{"compound": "beta-Ga2O3", "system": "Ca_Ga–Cl_O, charge +2, spin 1, on the Ga site with 4 O at a mean 1.84 Å and the O site with 3 Ga at a mean 1.91 Å, about C1 symmetry, nucleus: Ga with 4 O at 1.81 to 1.89 Å, 1.89 Å from the atom with the most spin", "method": "HSE06", "remark": "the isotropic part lacks core polarization", "⁶⁹Ga principal hyperfine coupling constant (smallest in magnitude) [MHz]": -29.8, "⁶⁹Ga principal hyperfine coupling constant (second largest in magnitude) [MHz]": -30.8, "largest-magnitude principal value of the ⁶⁹Ga hyperfine tensor [MHz]": -32.2}
{"compound": "wurtzite GaN", "system": "Mg_Ga–F_i, charge -1, spin 1/2, about Cs symmetry, nucleus: Ga with 4 N at 1.95 to 1.96 Å, 1.95 Å from the atom with the most spin, mean of 2 alike", "method": "HSE06", "remark": "the isotropic part lacks core polarization", "⁶⁹Ga principal hyperfine coupling constant (smallest in magnitude) [MHz]": -73.1, "⁶⁹Ga principal hyperfine coupling constant (second largest in magnitude) [MHz]": -74.4, "largest-magnitude principal value of the ⁶⁹Ga hyperfine tensor [MHz]": -79.4}